Relaxed structures from a DFT study of an adlayer of iPr-amd on Al/Cu-terminated η2-CuAl(001) (axes b < c < a)

They can include metastable forms and reference structures, such as a clean host or a free molecule. Learned potentials proposed many of the starting structures, and made any amorphous part.

A slab (Al72C32Cu66H68N8), relaxed in rev-vdW-DF2 with the first 96 atoms held:
246
Lattice="12.7364 0 0 -3.9308 11.6078 0 0 0 32.5" pbc="T T F"
Al 2.988 1.012 6
Al 9.356 1.012 6
Cu 0.957 2.48 6.026
Cu 7.325 2.48 6.026
Al 1.677 4.881 6
Al 8.045 4.881 6
Cu -0.354 6.35 6.026
Cu 6.015 6.35 6.026
Al 0.367 8.75 6
Al 6.735 8.75 6
Cu -1.664 10.219 6.026
Cu 4.704 10.219 6.026
Al 0.236 0.08 6.053
Al 6.604 0.08 6.053
Al -1.074 3.949 6.053
Al 5.294 3.949 6.053
Al -2.385 7.819 6.053
Al 3.984 7.819 6.053
Cu 3.058 3.192 7.314
Cu 9.426 3.192 7.314
Cu 1.748 7.061 7.314
Cu 8.116 7.061 7.314
Cu 0.438 10.931 7.314
Cu 6.806 10.931 7.314
Cu 5.284 1.789 7.399
Cu 11.652 1.789 7.399
Cu 3.973 5.659 7.399
Cu 10.341 5.659 7.399
Cu 2.663 9.528 7.399
Cu 9.031 9.528 7.399
Al 0.909 2.464 8.638
Al 7.277 2.464 8.638
Al -0.401 6.334 8.638
Al 5.967 6.334 8.638
Al -1.711 10.203 8.638
Al 4.657 10.203 8.638
Al 3.487 1.181 8.86
Al 9.855 1.181 8.86
Al 2.177 5.05 8.86
Al 8.545 5.05 8.86
Al 0.866 8.919 8.86
Al 7.235 8.919 8.86
Al 4.754 3.767 9.083
Al 11.123 3.767 9.083
Al 3.444 7.636 9.083
Al 9.812 7.636 9.083
Al 2.134 11.505 9.083
Al 8.502 11.505 9.083
Cu 1.69 0.572 10.321
Cu 8.059 0.572 10.321
Cu 0.38 4.442 10.321
Cu 6.748 4.442 10.321
Cu -0.93 8.311 10.321
Cu 5.438 8.311 10.321
Cu 2.605 3.039 10.406
Cu 8.974 3.039 10.406
Cu 1.295 6.908 10.406
Cu 7.663 6.908 10.406
Cu -0.015 10.777 10.406
Cu 6.353 10.777 10.406
Al 3.986 1.35 11.72
Al 10.354 1.35 11.72
Al 0.37 2.282 11.668
Al 6.738 2.282 11.668
Cu 4.707 3.75 11.694
Cu 11.075 3.75 11.694
Al 2.676 5.219 11.72
Al 9.044 5.219 11.72
Al -0.941 6.151 11.668
Al 5.427 6.151 11.668
Cu 3.397 7.62 11.694
Cu 9.765 7.62 11.694
Al 1.366 9.088 11.72
Al 7.734 9.088 11.72
Al -2.251 10.02 11.668
Al 4.117 10.02 11.668
Cu 2.086 11.489 11.694
Cu 8.455 11.489 11.694
Cu 1.75 0.593 12.982
Cu 8.119 0.593 12.982
Cu 0.44 4.462 12.982
Cu 6.808 4.462 12.982
Cu -0.87 8.331 12.982
Cu 5.498 8.331 12.982
Cu 2.666 3.059 13.067
Cu 9.034 3.059 13.067
Cu 1.355 6.928 13.067
Cu 7.723 6.928 13.067
Cu 0.045 10.798 13.067
Cu 6.413 10.798 13.067
Al 4.659 3.734 14.305
Al 11.028 3.734 14.305
Al 3.349 7.604 14.305
Al 9.717 7.604 14.305
Al 2.039 11.473 14.305
Al 8.407 11.473 14.305
Al -0.504 6.298 14.506
Al 5.855 6.276 14.495
Al 4.577 10.167 14.539
Al 0.879 2.429 14.587
Al 7.255 2.475 14.602
Al -1.715 10.217 14.614
Al 3.448 1.161 14.733
Al 2.139 5.072 14.717
Al 0.844 8.878 14.745
Al 7.19 8.885 14.693
Al 8.499 5.071 14.769
Al 9.773 1.148 14.875
Cu 9.194 9.544 16.027
Cu 5.446 1.809 16.084
Cu 11.775 1.913 16.082
Cu -0.044 4.279 16.099
Cu 10.524 5.736 16.143
Cu 4.112 5.757 16.111
Cu 4.95 8.108 16.15
Cu -1.372 8.169 16.131
Cu 2.844 9.519 16.145
Cu 1.177 0.38 16.204
Cu 7.604 0.464 16.171
Cu 6.306 4.226 16.215
Al 3.825 3.412 16.908
Al 7.634 11.23 16.897
Al 1.251 11.178 17.039
Al 6.601 6.473 17.077
Cu 7.051 8.873 17.121
Cu 3.247 1.021 17.231
Cu 2.031 5.032 17.19
Al 0.146 6.5 17.156
Cu 0.756 8.823 17.241
Cu 8.528 4.933 17.278
Al 5.029 10.337 17.261
Cu 9.716 1.21 17.485
Al 1.171 2.545 17.525
Al 9.216 7.519 17.494
Al 7.672 2.626 17.609
Al -1.551 10.165 17.644
Al 10.716 3.626 17.655
Al 2.945 7.496 17.886
H 12.222 0.751 18.875
H 7.323 10.831 19.026
H 3.021 4.765 19.069
H 5.212 6.289 19.139
H -1.442 6.839 19.159
H 7.663 6.643 19.346
H 2.318 11.588 19.269
H 5.498 2.313 19.379
N 0.687 2.513 19.412
H 4.627 4.08 19.442
N 9.164 8.034 19.418
H 0.447 8.619 19.35
N 7.548 2.296 19.493
N -1.154 3.973 19.473
C 11.753 0.039 19.568
N 9.627 1.243 19.57
H 3.368 2.195 19.555
N -1.9 9.691 19.558
H 5.921 8.103 19.744
C 3.856 4.789 19.786
H 9.897 5.092 19.831
N 3.499 7.305 19.756
H 7.139 9.35 19.803
H -0.376 11.041 19.785
H 1.414 0.652 19.857
C 4.449 6.166 19.945
C 0.012 3.549 19.955
C 6.245 1.986 20.123
H -0.069 6.314 20.133
C -1.159 6.377 20.115
C 7.99 7.395 20.085
C -2.876 8.94 20.109
C 8.634 1.851 20.182
C 6.846 8.403 20.247
H 8.607 11.179 20.166
C 6.137 0.472 20.252
C 10.904 5.019 20.281
C 0.382 9.126 20.33
C 10.72 0.732 20.423
C 1.438 1.632 20.359
H 1.377 5.025 20.413
C -0.729 10.166 20.361
C 2.9 1.972 20.525
H 1.357 9.587 20.527
H 5.178 0.179 20.686
H 3.482 4.44 20.749
H 6.938 0.063 20.882
H 11.2 1.594 20.911
H -1.464 7.065 20.912
H 3.433 1.134 20.974
C 0.764 4.331 21.01
C 3.252 7.903 21.016
H 5.573 10.648 21.04
H 6.142 5.565 21.101
H 0.199 8.354 21.087
H 3.026 2.82 21.199
H 8.13 5.517 21.181
C 5.218 6.12 21.277
H 6.597 8.598 21.295
N 3.648 9.095 21.295
C 8.331 6.583 21.353
C 5.909 2.677 21.459
H 6.338 3.682 21.513
C 6.316 11.332 21.48
H 4.829 2.783 21.561
H 1.455 3.713 21.579
H 9.382 6.67 21.624
C 9.511 9.153 21.574
C 8.685 2.135 21.672
H 0.184 4.923 21.712
H 2.571 5.958 21.714
H 5.472 7.101 21.677
C 0.787 1.479 21.768
C 10.725 4.618 21.776
H 8.48 8.88 21.785
H -3.104 10.198 21.849
C -0.837 10.613 21.831
H 7.171 10.735 21.822
H 0.368 0.479 21.93
H -0.034 2.179 21.947
H 8.226 3.103 21.871
H 9.714 2.167 22.032
H 11.203 3.66 22.005
H 9.671 4.521 22.038
C 2.562 6.999 22.036
H -1.627 11.33 22.047
H 4.664 5.572 22.051
H 1.509 7.3 22.134
H 0.113 11.104 22.086
H 7.738 6.898 22.224
H -2.587 8.555 22.241
H 8.148 1.381 22.261
H 6.252 2.101 22.329
H 9.811 0.18 22.373
H -1.583 5.372 22.456
H -0.934 9.763 22.518
H 3.753 10.749 22.489
H 1.53 1.661 22.56
C 3.565 9.673 22.651
H 1.377 9.7 22.788
H 3.019 7.059 23.031
H 5.69 9.299 23.04
C 2.245 9.615 23.444
C 4.72 9.179 23.538
H 4.601 8.119 23.808
H 2.137 8.695 24.035
H 2.218 10.462 24.149
H 4.743 9.762 24.473

A slab (Al72C32Cu66H68N8), relaxed in rev-vdW-DF2 with the first 96 atoms held:
246
Lattice="12.7364 0 0 -3.9308 11.6078 0 0 0 32.5" pbc="T T F"
Al 2.988 1.012 6
Al 9.356 1.012 6
Cu 0.957 2.48 6.026
Cu 7.325 2.48 6.026
Al 1.677 4.881 6
Al 8.045 4.881 6
Cu -0.354 6.35 6.026
Cu 6.015 6.35 6.026
Al 0.367 8.75 6
Al 6.735 8.75 6
Cu -1.664 10.219 6.026
Cu 4.704 10.219 6.026
Al 0.236 0.08 6.053
Al 6.604 0.08 6.053
Al -1.074 3.949 6.053
Al 5.294 3.949 6.053
Al -2.385 7.819 6.053
Al 3.984 7.819 6.053
Cu 3.058 3.192 7.314
Cu 9.426 3.192 7.314
Cu 1.748 7.061 7.314
Cu 8.116 7.061 7.314
Cu 0.438 10.931 7.314
Cu 6.806 10.931 7.314
Cu 5.284 1.789 7.399
Cu 11.652 1.789 7.399
Cu 3.973 5.659 7.399
Cu 10.341 5.659 7.399
Cu 2.663 9.528 7.399
Cu 9.031 9.528 7.399
Al 0.909 2.464 8.638
Al 7.277 2.464 8.638
Al -0.401 6.334 8.638
Al 5.967 6.334 8.638
Al -1.711 10.203 8.638
Al 4.657 10.203 8.638
Al 3.487 1.181 8.86
Al 9.855 1.181 8.86
Al 2.177 5.05 8.86
Al 8.545 5.05 8.86
Al 0.866 8.919 8.86
Al 7.235 8.919 8.86
Al 4.754 3.767 9.083
Al 11.123 3.767 9.083
Al 3.444 7.636 9.083
Al 9.812 7.636 9.083
Al 2.134 11.505 9.083
Al 8.502 11.505 9.083
Cu 1.69 0.572 10.321
Cu 8.059 0.572 10.321
Cu 0.38 4.442 10.321
Cu 6.748 4.442 10.321
Cu -0.93 8.311 10.321
Cu 5.438 8.311 10.321
Cu 2.605 3.039 10.406
Cu 8.974 3.039 10.406
Cu 1.295 6.908 10.406
Cu 7.663 6.908 10.406
Cu -0.015 10.777 10.406
Cu 6.353 10.777 10.406
Al 3.986 1.35 11.72
Al 10.354 1.35 11.72
Al 0.37 2.282 11.668
Al 6.738 2.282 11.668
Cu 4.707 3.75 11.694
Cu 11.075 3.75 11.694
Al 2.676 5.219 11.72
Al 9.044 5.219 11.72
Al -0.941 6.151 11.668
Al 5.427 6.151 11.668
Cu 3.397 7.62 11.694
Cu 9.765 7.62 11.694
Al 1.366 9.088 11.72
Al 7.734 9.088 11.72
Al -2.251 10.02 11.668
Al 4.117 10.02 11.668
Cu 2.086 11.489 11.694
Cu 8.455 11.489 11.694
Cu 1.75 0.593 12.982
Cu 8.119 0.593 12.982
Cu 0.44 4.462 12.982
Cu 6.808 4.462 12.982
Cu -0.87 8.331 12.982
Cu 5.498 8.331 12.982
Cu 2.666 3.059 13.067
Cu 9.034 3.059 13.067
Cu 1.355 6.928 13.067
Cu 7.723 6.928 13.067
Cu 0.045 10.798 13.067
Cu 6.413 10.798 13.067
Al 4.659 3.734 14.305
Al 11.028 3.734 14.305
Al 3.349 7.604 14.305
Al 9.717 7.604 14.305
Al 2.039 11.473 14.305
Al 8.407 11.473 14.305
Al 5.842 6.273 14.449
Al -0.502 6.312 14.504
Al 0.886 2.408 14.593
Al 7.263 2.466 14.613
Al 4.602 10.198 14.55
Al 3.442 1.157 14.739
Al 2.156 5.074 14.676
Al 8.5 5.07 14.743
Al 0.838 8.876 14.727
Al 7.201 8.886 14.718
Al -1.715 10.224 14.651
Al 9.76 1.151 14.914
Cu -0.037 4.294 16.01
Cu 4.125 5.759 16.042
Cu 5.429 1.8 16.07
Cu 11.771 1.902 16.114
Cu 10.505 5.734 16.116
Cu -1.386 8.141 16.12
Cu 4.975 8.136 16.129
Cu 9.211 9.524 16.108
Cu 2.828 9.59 16.083
Cu 1.155 0.371 16.248
Cu 7.608 0.486 16.215
Cu 6.289 4.213 16.205
Al 3.825 3.42 16.934
Al 6.688 6.489 16.955
Al 1.168 11.155 16.994
Al 7.631 11.252 16.971
Cu 2.022 5.064 17.107
Cu 3.205 1.037 17.235
Cu 8.517 4.872 17.232
Al 0.071 6.464 17.202
Cu 0.745 8.793 17.203
Cu 7.069 8.892 17.167
Al 5.009 10.357 17.307
Al 1.14 2.648 17.506
Al 10.73 3.639 17.579
Al 9.233 7.456 17.589
Cu 9.708 1.232 17.671
Al 7.622 2.608 17.668
Al 2.98 7.712 17.748
Al -1.517 10.024 17.737
H 3.43 5.673 18.521
H 5.29 2.619 19.117
H 5.679 6.231 19.085
H 5.825 0.145 19.215
H 0.393 0.263 19.212
H 6.434 8.274 19.166
N -1.197 4.017 19.34
H 5.258 4.545 19.336
H 10.038 5.411 19.302
H 2.503 1.688 19.446
N 0.752 2.735 19.419
H 7.228 10.829 19.394
N 7.255 2.25 19.528
H 0.638 8.289 19.468
C 3.633 5.942 19.588
H 7.832 6.252 19.605
N 3.398 7.393 19.615
N 9.176 7.804 19.567
N -1.77 9.322 19.646
C 5.087 5.557 19.72
H -0.984 6.835 19.744
N 9.363 1.358 19.833
H 2.701 4.053 19.813
H -0.245 10.661 19.852
H 4.304 0.693 19.979
C 5.396 0.735 20.044
C 5.851 2.179 19.963
C -0.201 3.442 20.031
C 1.634 1.779 20.136
C 10.7 4.987 20.078
C 0.93 0.447 20.153
H 11.363 1.472 20.171
H 1.638 5.421 20.166
C 7.999 7.147 20.235
C 6.786 8.043 20.188
C -2.811 8.694 20.227
C 8.213 1.737 20.343
C 2.658 5.034 20.303
H -2.287 11.25 20.274
C 0.551 8.801 20.438
C -0.594 9.806 20.449
H 5.824 10.534 20.418
C 6.793 11.051 20.378
C 10.528 0.924 20.627
C -1.197 6.157 20.583
H 1.497 9.33 20.614
H 8.732 4.344 20.747
H 5.477 5.625 20.743
H 5.95 7.621 20.745
H 7.041 8.982 20.659
C 3.574 8.033 20.825
N 3.873 9.295 20.902
H 5.72 0.239 20.968
H 0.224 0.406 20.987
H -0.233 5.854 21.003
H 10.023 3.22 21.096
H 4.457 3.425 21.065
C 9.775 4.275 21.078
H 7.467 10.641 21.138
C 5.432 2.963 21.23
H 0.428 8.039 21.223
H 2.858 4.899 21.371
H -1.722 6.735 21.353
C 2.245 2.011 21.536
C -0.11 3.595 21.54
H 6.142 3.763 21.464
H 3.162 1.413 21.589
C 8.092 6.641 21.701
C 9.564 9.035 21.661
C 7.902 1.724 21.828
H 2.524 3.04 21.757
H 0.797 4.142 21.819
H 7.541 5.693 21.772
H 8.506 8.874 21.845
H -2.975 10.085 21.861
C -0.68 10.304 21.909
H 4.437 10.956 21.896
H 6.938 1.255 22.018
H -0.051 2.612 22.005
H -0.957 4.109 21.981
H 2.34 6.748 22.045
H 5.338 2.32 22.116
H 9.845 4.66 22.104
H 9.107 6.462 22.057
C 3.345 7.186 22.076
H 0.286 10.777 22.119
H -1.442 11.056 22.123
C 10.695 1.094 22.168
H 7.852 2.753 22.209
H 4.072 6.366 22.168
C 4.102 9.956 22.2
H 1.589 1.652 22.343
H 11.758 0.902 22.381
H 8.626 1.184 22.417
H 7.608 7.334 22.401
H -2.616 8.437 22.395
H 6.177 9.306 22.486
H 2.092 10.733 22.492
H 10.454 2.079 22.58
H -0.784 9.476 22.621
H 10.153 0.325 22.732
H 3.41 7.783 22.98
C 5.261 9.423 23.074
C 2.864 10.219 23.072
H 2.405 9.312 23.491
H 5.056 8.462 23.565
H 5.465 10.153 23.875
H 3.139 10.875 23.915

A slab (Al72C32Cu66H68N8), relaxed in rev-vdW-DF2 with the first 96 atoms held:
246
Lattice="12.7364 0 0 -3.9308 11.6078 0 0 0 32.5" pbc="T T F"
Al 2.988 1.012 6
Al 9.356 1.012 6
Cu 0.957 2.48 6.026
Cu 7.325 2.48 6.026
Al 1.677 4.881 6
Al 8.045 4.881 6
Cu -0.354 6.35 6.026
Cu 6.015 6.35 6.026
Al 0.367 8.75 6
Al 6.735 8.75 6
Cu -1.664 10.219 6.026
Cu 4.704 10.219 6.026
Al 0.236 0.08 6.053
Al 6.604 0.08 6.053
Al -1.074 3.949 6.053
Al 5.294 3.949 6.053
Al -2.385 7.819 6.053
Al 3.984 7.819 6.053
Cu 3.058 3.192 7.314
Cu 9.426 3.192 7.314
Cu 1.748 7.061 7.314
Cu 8.116 7.061 7.314
Cu 0.438 10.931 7.314
Cu 6.806 10.931 7.314
Cu 5.284 1.789 7.399
Cu 11.652 1.789 7.399
Cu 3.973 5.659 7.399
Cu 10.341 5.659 7.399
Cu 2.663 9.528 7.399
Cu 9.031 9.528 7.399
Al 0.909 2.464 8.638
Al 7.277 2.464 8.638
Al -0.401 6.334 8.638
Al 5.967 6.334 8.638
Al -1.711 10.203 8.638
Al 4.657 10.203 8.638
Al 3.487 1.181 8.86
Al 9.855 1.181 8.86
Al 2.177 5.05 8.86
Al 8.545 5.05 8.86
Al 0.866 8.919 8.86
Al 7.235 8.919 8.86
Al 4.754 3.767 9.083
Al 11.123 3.767 9.083
Al 3.444 7.636 9.083
Al 9.812 7.636 9.083
Al 2.134 11.505 9.083
Al 8.502 11.505 9.083
Cu 1.69 0.572 10.321
Cu 8.059 0.572 10.321
Cu 0.38 4.442 10.321
Cu 6.748 4.442 10.321
Cu -0.93 8.311 10.321
Cu 5.438 8.311 10.321
Cu 2.605 3.039 10.406
Cu 8.974 3.039 10.406
Cu 1.295 6.908 10.406
Cu 7.663 6.908 10.406
Cu -0.015 10.777 10.406
Cu 6.353 10.777 10.406
Al 3.986 1.35 11.72
Al 10.354 1.35 11.72
Al 0.37 2.282 11.668
Al 6.738 2.282 11.668
Cu 4.707 3.75 11.694
Cu 11.075 3.75 11.694
Al 2.676 5.219 11.72
Al 9.044 5.219 11.72
Al -0.941 6.151 11.668
Al 5.427 6.151 11.668
Cu 3.397 7.62 11.694
Cu 9.765 7.62 11.694
Al 1.366 9.088 11.72
Al 7.734 9.088 11.72
Al -2.251 10.02 11.668
Al 4.117 10.02 11.668
Cu 2.086 11.489 11.694
Cu 8.455 11.489 11.694
Cu 1.75 0.593 12.982
Cu 8.119 0.593 12.982
Cu 0.44 4.462 12.982
Cu 6.808 4.462 12.982
Cu -0.87 8.331 12.982
Cu 5.498 8.331 12.982
Cu 2.666 3.059 13.067
Cu 9.034 3.059 13.067
Cu 1.355 6.928 13.067
Cu 7.723 6.928 13.067
Cu 0.045 10.798 13.067
Cu 6.413 10.798 13.067
Al 4.659 3.734 14.305
Al 11.028 3.734 14.305
Al 3.349 7.604 14.305
Al 9.717 7.604 14.305
Al 2.039 11.473 14.305
Al 8.407 11.473 14.305
Al -0.525 6.303 14.502
Al 5.862 6.27 14.47
Al 0.915 2.443 14.625
Al 7.229 2.474 14.563
Al -1.723 10.222 14.618
Al 4.627 10.193 14.571
Al 2.122 5.092 14.72
Al 7.226 8.88 14.67
Al 3.437 1.153 14.752
Al 8.511 5.074 14.758
Al 0.8 8.853 14.785
Al 9.79 1.189 14.866
Cu 4.129 5.688 16.002
Cu 4.981 8.134 16.039
Cu 2.811 9.523 15.997
Cu 9.202 9.545 16.039
Cu 7.637 0.474 16.097
Cu 5.434 1.809 16.056
Cu 11.806 1.887 16.079
Cu -0.068 4.289 16.105
Cu 10.516 5.772 16.148
Cu 1.178 0.401 16.243
Cu 6.33 4.226 16.198
Cu -1.378 8.191 16.191
Al 7.663 11.211 16.935
Al 3.894 3.437 17.023
Al 6.59 6.495 17.038
Al 0.22 6.537 17.143
Cu 7.033 8.887 17.094
Al 1.258 11.219 17.102
Cu 2.025 4.892 17.165
Cu 3.225 1.064 17.283
Cu 8.512 5.009 17.256
Cu 0.748 8.901 17.326
Al 5.01 10.351 17.353
Cu 9.784 1.16 17.492
Al 7.831 2.636 17.457
Al 10.685 3.578 17.549
Al 9.152 7.586 17.602
Al 1.109 2.568 17.677
Al -1.579 10.206 17.701
H 2.953 6.97 18.606
Al 2.917 9.366 18.625
H 12.144 0.709 18.879
H 5.608 2.76 18.888
H 5.306 6.832 19.048
H 4.515 5.25 19.155
H -1.874 6.669 19.189
N 7.514 2.146 19.279
H 7.528 10.687 19.28
N 11.311 3.829 19.407
H 9.519 4.846 19.367
H 6.274 8.827 19.365
N 9.008 8.197 19.544
N 9.54 1.046 19.563
N 0.621 2.689 19.606
C 4.609 6.228 19.65
H 7.553 6.754 19.557
N -1.911 9.716 19.585
H 0.022 10.414 19.622
C 11.792 0.046 19.683
H 2.008 5.14 19.654
C 3.252 6.899 19.681
H 4.496 1.041 19.777
C 6.166 2.436 19.79
H 0.05 7.98 19.795
H 3.324 3.103 19.925
H 1.869 1.113 19.985
H 6.057 0.274 20.115
C 8.405 1.522 20.074
C -0.343 3.478 20.114
C 10.374 4.761 20.075
C -1.694 6.125 20.126
H 6.595 4.5 20.192
H -0.61 6.026 20.191
C 7.834 7.57 20.248
N 3.242 8.297 20.162
C -2.925 9.048 20.186
C 5.455 1.177 20.299
C 2.193 6.005 20.313
H 8.731 11.455 20.316
H 1.252 6.549 20.434
C 6.668 8.534 20.353
C -0.639 9.93 20.365
C 10.677 0.724 20.463
C 1.553 2.008 20.558
H 5.054 6.079 20.639
C 6.136 3.651 20.72
C 0.004 8.602 20.697
H 11.08 1.7 20.784
C 2.818 2.805 20.855
H 5.846 8.097 20.93
H 6.985 9.436 20.869
H 5.103 3.919 20.967
H -2.038 6.746 20.955
H 1.022 8.787 21.05
H 8.673 4.257 21.341
H 2.502 5.627 21.293
H 3.044 0.22 21.44
H 5.259 1.214 21.378
H 2.614 3.707 21.44
C 9.765 4.215 21.384
C 8.059 1.311 21.529
H 3.502 2.192 21.452
H 10.037 3.165 21.521
C -0.173 3.99 21.543
H -0.54 8.07 21.493
C 3.271 8.617 21.497
C 8.018 6.899 21.631
C -0.525 10.817 21.606
H 5.709 10.771 21.649
H 7.921 0.235 21.693
H 6.674 3.507 21.666
H -0.576 4.991 21.674
H 7.381 6.004 21.662
C -3.125 9.299 21.666
H 7.137 1.8 21.819
H 0.881 4.034 21.807
H 9.039 6.585 21.848
H 0.552 10.884 21.808
C 6.512 11.509 21.757
H -0.123 1.382 21.882
C 0.96 1.507 21.9
N 2.989 9.838 21.86
H -2.862 10.328 21.904
H 8.58 9.144 21.972
H 7.437 10.975 22.009
H 4.201 6.723 22.104
H 1.39 0.537 22.156
H 8.839 1.692 22.192
H -0.679 3.351 22.273
H 10.09 4.762 22.28
H -2.493 8.638 22.281
C 3.581 7.524 22.513
H 7.682 7.547 22.454
H -0.988 10.397 22.508
H 10.219 0.529 22.625
H 1.21 2.177 22.733
H 2.651 7.071 22.885
H 2.316 11.247 23.164
C 2.768 10.24 23.259
H 4.108 7.952 23.371
H 0.912 9.072 23.399
H 4.717 11.162 23.664
C 1.734 9.405 24.046
C 4.021 10.458 24.129
H 4.569 9.528 24.335
H 2.181 8.522 24.522
H 1.304 10.025 24.849
H 3.715 10.878 25.101
